Q: What does scalar-relativistic PBE0 give for a pair of neutral Ir and Bi atoms in vacuum (lowest electronic state found, relative to the separate atoms) (remark: not checked against measurements)?
A: The energy relative to the separated atoms at R = 0.45 Å is 8278.8 eV, the energy relative to the separated atoms at R = 0.5 Å is 5759.4 eV, the energy relative to the separated atoms at R = 0.6 Å is 3027.0 eV, the energy relative to the separated atoms at R = 0.7 Å is 1709.6 eV, the energy relative to the separated atoms at R = 0.8 Å is 1007.0 eV and the energy relative to the separated atoms at R = 0.9 Å is 614.3 eV.

Task: estimate the scalar-relativistic LDA result for an isolated neutral Cu–Cu atom pair (lowest electronic state found, relative to the separate atoms) (remark: not checked against measurements).
Answer: energy relative to the separated atoms at R = 2 Å -2.642 eV

Q: What does scalar-relativistic r²SCAN give for a pair of neutral F and Na atoms in vacuum (lowest electronic state found, relative to the separate atoms) (remark: not checked against measurements)?
A: The energy relative to the separated atoms at R = 0.8 Å is 58.62 eV, the energy relative to the separated atoms at R = 0.9 Å is 41.37 eV, the energy relative to the separated atoms at R = 1 Å is 27.03 eV, the energy relative to the separated atoms at R = 1.1 Å is 16.01 eV, the energy relative to the separated atoms at R = 1.2 Å is 7.986 eV and the energy relative to the separated atoms at R = 1.3 Å is 2.717 eV.

Q: What does scalar-relativistic LDA give for an isolated pair of neutral Br and Sr atoms (lowest electronic state found, relative to the separate atoms) (remark: not checked against measurements)?
A: The energy relative to the separated atoms at R = 2.2 Å is -2.576 eV and the energy relative to the separated atoms at R = 2.4 Å is -3.823 eV.

Task: estimate the scalar-relativistic MP2 result for a pair of neutral B and Al atoms in vacuum (lowest electronic state found, relative to the separate atoms) (remark: not checked against measurements).
Answer: energy relative to the separated atoms at R = 0.07 Å 8518.4 eV, energy relative to the separated atoms at R = 0.1 Å 5077.6 eV, energy relative to the separated atoms at R = 0.125 Å 3567.5 eV, energy relative to the separated atoms at R = 0.15 Å 2629.1 eV, energy relative to the separated atoms at R = 0.2 Å 1590.6 eV and energy relative to the separated atoms at R = 0.25 Å 1068.7 eV

Q: What does scalar-relativistic PBE0 give for a pair of neutral N and Tc atoms in vacuum (lowest electronic state found, relative to the separate atoms) (remark: not checked against measurements)?
A: The energy relative to the separated atoms at R = 1 Å is 28.72 eV, the energy relative to the separated atoms at R = 1.1 Å is 12.99 eV, the energy relative to the separated atoms at R = 1.2 Å is 3.979 eV, the energy relative to the separated atoms at R = 1.3 Å is -1.084 eV and the energy relative to the separated atoms at R = 1.4 Å is -3.721 eV.

Q: What does scalar-relativistic PBE0 give for a pair of neutral Ru and Ir atoms in vacuum (lowest electronic state found, relative to the separate atoms) (remark: not checked against measurements)?
A: The energy relative to the separated atoms at R = 0.9 Å is 401.3 eV and the energy relative to the separated atoms at R = 1 Å is 239.4 eV.

Task: estimate the scalar-relativistic CCSD(T) result for an isolated pair of neutral Sb and Ba atoms (lowest electronic state found, relative to the separate atoms) (remark: not checked against measurements).
Answer: energy relative to the separated atoms at R = 1.6 Å 37.58 eV, energy relative to the separated atoms at R = 1.8 Å 18.29 eV, energy relative to the separated atoms at R = 2 Å 8.690 eV, energy relative to the separated atoms at R = 2.2 Å 3.484 eV, energy relative to the separated atoms at R = 2.4 Å 0.861 eV and energy relative to the separated atoms at R = 2.6 Å -0.339 eV

Task: estimate the scalar-relativistic Hartree-Fock result for an isolated pair of neutral Ga and Te atoms (lowest electronic state found, relative to the separate atoms) (remark: not checked against measurements).
Answer: energy relative to the separated atoms at R = 0.8 Å 474.8 eV, energy relative to the separated atoms at R = 0.9 Å 289.8 eV, energy relative to the separated atoms at R = 1 Å 178.5 eV, energy relative to the separated atoms at R = 1.1 Å 112.4 eV, energy relative to the separated atoms at R = 1.2 Å 72.43 eV and energy relative to the separated atoms at R = 1.3 Å 47.38 eV

Task: estimate the scalar-relativistic LDA result for a pair of neutral K and Cr atoms in vacuum (lowest electronic state found, relative to the separate atoms) (remark: not checked against measurements).
Answer: energy relative to the separated atoms at R = 0.2 Å 8721.8 eV, energy relative to the separated atoms at R = 0.25 Å 5481.7 eV, energy relative to the separated atoms at R = 0.3 Å 3590.3 eV, energy relative to the separated atoms at R = 0.35 Å 2429.2 eV, energy relative to the separated atoms at R = 0.4 Å 1689.8 eV and energy relative to the separated atoms at R = 0.45 Å 1214.3 eV

Task: estimate the scalar-relativistic Hartree-Fock result for a pair of neutral Te and Ir atoms in vacuum (lowest electronic state found, relative to the separate atoms) (remark: not checked against measurements; lacks spin-orbit coupling, which matters here).
Answer: energy relative to the separated atoms at R = 2 Å 2.180 eV and energy relative to the separated atoms at R = 2.2 Å -0.119 eV

Task: estimate the scalar-relativistic r²SCAN result for a pair of neutral Ar and Hf atoms in vacuum (lowest electronic state found, relative to the separate atoms) (remark: not checked against measurements; lacks spin-orbit coupling, which matters here).
Answer: energy relative to the separated atoms at R = 2.8 Å 0.272 eV, energy relative to the separated atoms at R = 3 Å 0.171 eV, energy relative to the separated atoms at R = 3.25 Å 0.104 eV and energy relative to the separated atoms at R = 3.5 Å 0.061 eV

Q: What does scalar-relativistic CCSD(T) give for a pair of neutral F and Ti atoms in vacuum (lowest electronic state found, relative to the separate atoms) (remark: not checked against measurements)?
A: The energy relative to the separated atoms at R = 0.9 Å is 47.14 eV, the energy relative to the separated atoms at R = 1 Å is 27.69 eV, the energy relative to the separated atoms at R = 1.1 Å is 15.03 eV, the energy relative to the separated atoms at R = 1.2 Å is 6.583 eV, the energy relative to the separated atoms at R = 1.3 Å is 1.116 eV and the energy relative to the separated atoms at R = 1.4 Å is -2.224 eV.

Q: What does scalar-relativistic PBE0 give for a pair of neutral Br and Rh atoms in vacuum (lowest electronic state found, relative to the separate atoms) (remark: not checked against measurements)?
A: The energy relative to the separated atoms at R = 0.3 Å is 9661.8 eV, the energy relative to the separated atoms at R = 0.45 Å is 3264.1 eV, the energy relative to the separated atoms at R = 0.5 Å is 2321.0 eV, the energy relative to the separated atoms at R = 0.6 Å is 1263.0 eV, the energy relative to the separated atoms at R = 0.7 Å is 748.0 eV and the energy relative to the separated atoms at R = 0.8 Å is 462.3 eV.

Q: What does scalar-relativistic ωB97M-V give for a pair of neutral Na and Zr atoms in vacuum (lowest electronic state found, relative to the separate atoms) (remark: not checked against measurements)?
A: The energy relative to the separated atoms at R = 0.2 Å is 8353.5 eV, the energy relative to the separated atoms at R = 0.25 Å is 5206.2 eV, the energy relative to the separated atoms at R = 0.3 Å is 3395.3 eV, the energy relative to the separated atoms at R = 0.35 Å is 2317.3 eV, the energy relative to the separated atoms at R = 0.4 Å is 1650.1 eV and the energy relative to the separated atoms at R = 0.45 Å is 1215.6 eV.

Q: What does scalar-relativistic PBE0 give for a pair of neutral Ne and Ba atoms in vacuum (lowest electronic state found, relative to the separate atoms) (remark: not checked against measurements)?
A: The energy relative to the separated atoms at R = 2 Å is 2.283 eV, the energy relative to the separated atoms at R = 2.2 Å is 1.087 eV, the energy relative to the separated atoms at R = 2.4 Å is 0.549 eV, the energy relative to the separated atoms at R = 2.6 Å is 0.310 eV, the energy relative to the separated atoms at R = 2.8 Å is 0.196 eV and the energy relative to the separated atoms at R = 3 Å is 0.134 eV.

Q: What does scalar-relativistic MP2 give for a pair of neutral Ag and Ta atoms in vacuum (lowest electronic state found, relative to the separate atoms) (remark: not checked against measurements; lacks spin-orbit coupling, which matters here)?
A: The energy relative to the separated atoms at R = 1.1 Å is 149.4 eV, the energy relative to the separated atoms at R = 1.2 Å is 94.00 eV, the energy relative to the separated atoms at R = 1.3 Å is 59.31 eV, the energy relative to the separated atoms at R = 1.4 Å is 37.36 eV, the energy relative to the separated atoms at R = 1.5 Å is 23.47 eV and the energy relative to the separated atoms at R = 1.6 Å is 14.64 eV.

Q: What does scalar-relativistic r²SCAN give for an isolated pair of neutral Ca and Y atoms (lowest electronic state found, relative to the separate atoms) (remark: not checked against measurements)?
A: The energy relative to the separated atoms at R = 1.2 Å is 62.33 eV, the energy relative to the separated atoms at R = 1.3 Å is 42.69 eV, the energy relative to the separated atoms at R = 1.4 Å is 29.36 eV, the energy relative to the separated atoms at R = 1.5 Å is 20.18 eV, the energy relative to the separated atoms at R = 1.6 Å is 13.83 eV and the energy relative to the separated atoms at R = 1.8 Å is 6.446 eV.

Q: What does scalar-relativistic r²SCAN give for a pair of neutral Be and Hf atoms in vacuum (lowest electronic state found, relative to the separate atoms) (remark: not checked against measurements; lacks spin-orbit coupling, which matters here)?
A: The energy relative to the separated atoms at R = 1.3 Å is 9.640 eV, the energy relative to the separated atoms at R = 1.4 Å is 6.511 eV, the energy relative to the separated atoms at R = 1.5 Å is 4.451 eV, the energy relative to the separated atoms at R = 1.6 Å is 3.040 eV, the energy relative to the separated atoms at R = 1.8 Å is 1.354 eV and the energy relative to the separated atoms at R = 2 Å is -0.210 eV.

Q: What does scalar-relativistic PBE0 give for a pair of neutral O and Cl atoms in vacuum (lowest electronic state found, relative to the separate atoms) (remark: not checked against measurements)?
A: The energy relative to the separated atoms at R = 0.1 Å is 10137.0 eV, the energy relative to the separated atoms at R = 0.125 Å is 7121.0 eV, the energy relative to the separated atoms at R = 0.15 Å is 5264.8 eV, the energy relative to the separated atoms at R = 0.2 Å is 3140.4 eV, the energy relative to the separated atoms at R = 0.25 Å is 1989.4 eV and the energy relative to the separated atoms at R = 0.3 Å is 1315.7 eV.

Q: What does scalar-relativistic LDA give for an isolated pair of neutral N and Ge atoms (lowest electronic state found, relative to the separate atoms) (remark: not checked against measurements)?
A: The energy relative to the separated atoms at R = 1.5 Å is -4.552 eV.

Task: estimate the scalar-relativistic LDA result for a pair of neutral O and Sn atoms in vacuum (lowest electronic state found, relative to the separate atoms) (remark: not checked against measurements).
Answer: energy relative to the separated atoms at R = 0.5 Å 812.0 eV, energy relative to the separated atoms at R = 0.6 Å 451.7 eV, energy relative to the separated atoms at R = 0.7 Å 263.1 eV, energy relative to the separated atoms at R = 0.8 Å 159.3 eV, energy relative to the separated atoms at R = 0.9 Å 99.00 eV and energy relative to the separated atoms at R = 1 Å 61.32 eV

Task: estimate the scalar-relativistic LDA result for a pair of neutral As and Sn atoms in vacuum (lowest electronic state found, relative to the separate atoms) (remark: not checked against measurements).
Answer: energy relative to the separated atoms at R = 1.3 Å 44.87 eV, energy relative to the separated atoms at R = 1.4 Å 28.11 eV, energy relative to the separated atoms at R = 1.5 Å 16.99 eV, energy relative to the separated atoms at R = 1.6 Å 9.522 eV, energy relative to the separated atoms at R = 1.8 Å 1.170 eV and energy relative to the separated atoms at R = 2 Å -2.329 eV

Q: What does scalar-relativistic PBE0 give for a pair of neutral Na and Au atoms in vacuum (lowest electronic state found, relative to the separate atoms) (remark: not checked against measurements)?
A: The energy relative to the separated atoms at R = 0.6 Å is 722.6 eV, the energy relative to the separated atoms at R = 0.7 Å is 425.6 eV, the energy relative to the separated atoms at R = 0.8 Å is 260.9 eV, the energy relative to the separated atoms at R = 0.9 Å is 164.6 eV, the energy relative to the separated atoms at R = 1 Å is 105.8 eV and the energy relative to the separated atoms at R = 1.1 Å is 68.44 eV.